vdW-DF2 run on BaRh2GaAs (No. 107), bismuth dopant on an arsenic site, 1/5 substitution finished: mean density of states in a window of roughly ±0.4 eV centred on E_F = 0.390 states/eV per atom
rSCAN run on Nb3V5Pd (Imm2) finished: mean density of states in a window of roughly ±0.4 eV centred on E_F = 1.060 states/eV per atom
MS2 run on HfTi2TaN4 (No. 25) finished: mean density of states in a window of roughly ±0.4 eV centred on E_F = 0.399 states/eV per atom
r²SCAN+rVV10 run on Zr3NiSi3 (C2/m) finished: mean density of states in a window of roughly ±0.4 eV centred on E_F = 0.460 states/eV per atom
DFT-r2SCAN run on Ge5Si9C2 (Pmm2) finished: mean density of states in a window of roughly ±0.4 eV centred on E_F = 0.032 states/eV per atom
DFT (LDA) run on Ca3LaZn8 (No. 143), neutral calcium vacancy (next to 1 Ca, 3 La and 12 Zn), 36-atom host supercell finished: mean density of states in a window of roughly ±0.4 eV centred on E_F = 0.522 states/eV per atom
DFT-PBEsol run on BaPtMnGa (No. 8) finished: mean density of states in a window of roughly ±0.4 eV centred on E_F = 0.684 states/eV per atom, spin polarization near E_F = -29.27 %, maximum atom-resolved spin moment = 3.347 Bohr magnetons
vdW-DF-cx run on Ir4Ni (No. 87) finished: mean density of states in a window of roughly ±0.4 eV centred on E_F = 1.189 states/eV per atom
DFT-r2SCAN run on La6YAl (P4/mmm), neutral Al vacancy, 32-atom cell finished: mean density of states in a window of roughly ±0.4 eV centred on E_F = 1.407 states/eV per atom
DFT (LDA) run on Ga2Al2N3P (No. 160), neutral nitrogen vacancy (site 3 of 3), 32-atom host supercell finished: mean density of states in a window of roughly ±0.4 eV centred on E_F = 0.168 states/eV per atom
DFT-PBEsol run on SrNiCuZn (No. 160), lithium dopant on a zinc site, 1/8 substitution finished: mean density of states in a window of roughly ±0.4 eV centred on E_F = 0.501 states/eV per atom
DFT-PBEsol run on Nb2WGe6 (No. 21) finished: mean density of states in a window of roughly ±0.4 eV centred on E_F = 0.354 states/eV per atom, G_Hill = 121.2 GPa, E_VRH = 293.3 GPa, largest normal-mode wavenumber at the simulation cell's Brillouin-zone center = 270.7 cm^-1, Poisson's ratio (Voigt–Reuss–Hill average) = 0.210, longitudinal wave velocity of the polycrystalline aggregate = 5.876 km s⁻¹
DFT (LDA) run on LaTi2AlO6 (No. 26), neutral oxygen vacancy (site 3 of 4), 40-atom host supercell finished: mean density of states in a window of roughly ±0.4 eV centred on E_F = 0.491 states/eV per atom
r²SCAN+SOC run on Mg6PtIn2 (No. 157) finished: mean density of states in a window of roughly ±0.4 eV centred on E_F = 0.339 states/eV per atom
BEEF-vdW run on Cd4SnS5 (No. 139), neutral sulfur vacancy (next to 2 Cd and 4 Sn), 50-atom host supercell finished: mean density of states in a window of roughly ±0.4 eV centred on E_F = 0.102 states/eV per atom
r²SCAN+rVV10 run on Nb6Mo5Mn (Immm), neutral Mo vacancy (site 3 of 3), 24-atom cell finished: mean density of states in a window of roughly ±0.4 eV centred on E_F = 0.749 states/eV per atom
HSE12s run on Ca2ZrPd9 (No. 123), neutral zirconium self-interstitial, 24-atom host supercell (remark: doubtful: the cell, or its vacuum, may be too small for this result) finished: mean density of states in a window of roughly ±0.4 eV centred on E_F = 0.275 states/eV per atom
r²SCAN+SOC run on V5Sb4 (No. 87), molybdenum dopant on a vanadium site (12-fold site), 1/15 substitution finished: mean density of states in a window of roughly ±0.4 eV centred on E_F = 0.676 states/eV per atom
DFT-HSE06 run on Ti6N (P-31m) finished: mean density of states in a window of roughly ±0.4 eV centred on E_F = 0.463 states/eV per atom
r²SCAN+D3(BJ) run on Hf3Te2 (I4/mmm) finished: mean density of states in a window of roughly ±0.4 eV centred on E_F = 0.503 states/eV per atom
HISS+SOC run on Ag5Al6 (No. 12), cadmium dopant on an aluminum site (next to 2 Ag and 10 Al), 1/18 substitution finished: mean density of states in a window of roughly ±0.4 eV centred on E_F = 0.249 states/eV per atom
MVS run on NbV2 (No. 194), molybdenum dopant on a vanadium site (6-fold site), 12.5% Mo-doped finished: mean density of states in a window of roughly ±0.4 eV centred on E_F = 0.739 states/eV per atom
DFT-PBEsol run on Sc5FeZn4 (No. 123) finished: mean density of states in a window of roughly ±0.4 eV centred on E_F = 0.835 states/eV per atom
SCAN+rVV10 run on Y4ZnC2Bi (No. 187), zirconium dopant on an yttrium site (site 2 of 2), 1/16 substitution finished: mean density of states in a window of roughly ±0.4 eV centred on E_F = 0.577 states/eV per atom